Calculated properties

AlMe2(OiPr) adsorbed on hydroxylated hexagonal La2O3(0001), with 10.0 OH per nm², coverage 0.83 per nm², intact / r²SCAN+rVV10 (remark: one of several forms of this termination; the surface is metastable, as it has a lower form) / d_min(O_ads-La_surf) 2.81 angstrom / d_min(Al_ads-O_surf) 1.80 angstrom / min. d(H···O), H-bond with surface O-H as the donor 2.26 angstrom / largest Al-O bond length change upon adsorption 0.113 angstrom / largest Al-C bond length change upon adsorption 0.047 angstrom / largest C-O bond length change upon adsorption 0.016 angstrom